Computed values

crystal	space group	case	theory	remark	result	observed
NiMnSn2O6	R-3	-	r2SCAN+U	-	compression modulus 171 GPa	-
ZnIn2S4	I-4	-	r2SCAN+rVV10	-	shear elastic modulus 21 GPa; Young modulus 54 GPa	-
Ni3SnGe	R-3m	-	r²SCAN	-	shear elastic modulus 60 GPa; Young modulus 157 GPa	-
YAl3C3	Pnma	-	r2SCAN+rVV10	-	average volume per atom 12.5 A^3/atom	-
BiTa29N50	Amm2	-	r²SCAN	-	shear elastic modulus 104 GPa; Young modulus 274 GPa	-
MgIr3O6	P2_1	-	r²SCAN	-	density 11.20 g/cm3; ΔE vs. competing phases 225 meV atom⁻¹; cohesive energy 5.09 eV per atom	-
RbSc4As2Te3	P-6m2	-	r²SCAN	-	average volume per atom 26.3 A^3/atom	-
CsAgHfSe2S	P2_1/m	-	r2SCAN+rVV10	-	enthalpy of formation -1.30 eV per atom	-
Cr2Te4O11	P2_1/c	neutral vacant Te site (Va_Te), under tellurium-rich conditions	r²SCAN	-	formation energy E_f 4.28 eV	-
Mg3ZnO4	Pm-3m	-	HSE	-	enthalpy of formation -2.46 eV per atom	-
BeGa2SiAs4	I-4	(211) surface	r²SCAN	-	specific surface energy 0.92 J/m²	-
Ta2Ru3	I4/mmm	-	r²SCAN	the magnetic order is undecided	largest atom-resolved magnetic moment 0.26 μ_B; μ0M 0.07 T; spin polarization ratio at the Fermi energy (absolute value) 43 %; E(lowest non-FM order) − E(FM) 1 meV per magnetic atom	-
ZnSiAs2	P-4m2	-	r²SCAN	-	magnetization M 0.00 Bohr magnetons per atom	-
YFeNiSi2(105) surface	I-4m2	-	r²SCAN	-	specific surface energy 1.76 J/m²	-
La2Y5Hf6N15	C2/m	-	r²SCAN	-	compression modulus 181 GPa	-
NiTe2O5	Pbcn	-	r2SCAN+U	-	magnetization M 0.00 Bohr magnetons per atom	-
LuBiO4	Cmmm	-	HSE	-	computed direct gap Eg^dir 1.60 eV	-
Ag3NbS4	P-43m	-	HSE	-	computed bandgap 2.56 eV	-
TmCoGa5	P4/mmm	-	r²SCAN	-	shear elastic modulus 62 GPa; Young modulus 153 GPa	-
(H3O)CdI2Cl	P-3m1	-	r2SCAN+rVV10	-	enthalpy of formation -0.84 eV per atom	-
Sn2GeI6	Fdd2	-	r2SCAN+rVV10	-	computed direct gap Eg^dir 1.26 eV	-
BiCo3C9O9	P63mc	scheme: MBD-FI, parts: molecules	HSE06+TS (on r2SCAN+rVV10's structures)	-	HSE06+TS lattice energy 126.8 kJ/mol	-
CdMn2FeTe4	I-42m	-	r2SCAN+rVV10	-	compression modulus 44 GPa	-
Mg2HfTiN4	C2	-	an optimally tuned hybrid (PBE-based, with a spin-orbit correction)	-	excess of the minimum direct energy gap over Eg as predicted by the optimally tuned hybrid 0.51 eV	-
HgTa2S4	P2/c	-	HSE	-	computed bandgap 0.00 eV	-
ScAl2	P6/mmm	-	r²SCAN	-	density 3.01 g/cm3; ΔE vs. competing phases 33 meV atom⁻¹; cohesive energy 4.24 eV per atom; D(EF) 0.35 per eV per atom	ScAl2 (Fd-3m): density 3.017 g/cm³ (X-ray density)
ZnH(OH)	P3m1	-	r2SCANh	-	computed direct gap Eg^dir 5.01 eV; density 3.42 g/cm3; ΔE vs. competing phases 85 meV atom⁻¹	-
HfZrNi2	Amm2	-	r²SCAN	-	shear elastic modulus 40 GPa; Young modulus 111 GPa	-
Ni4Zn2AlGe	P4/mmm	-	derived from VASP (r2SCAN), and from the RPA on the lowest face (on RPBE's orbitals, with r2SCAN's relaxation)	-	Gb/γs with b the interatomic spacing and γs from the RPA 7.3	-
AlGeTe	P-3m1	-	HSE	-	computed direct gap Eg^dir 1.56 eV; computed SOC-corrected band gap 1.23 eV	-
Ba2P2S6	P-1	-	r2SCAN+rVV10	-	density 3.50 g/cm3; ΔE vs. competing phases 9 meV atom⁻¹; cohesive energy 4.39 eV per atom	-
CuBe2P2N5	C2221	-	r²SCAN	-	ion-clamped dielectric constant (r²SCAN) 5.23	-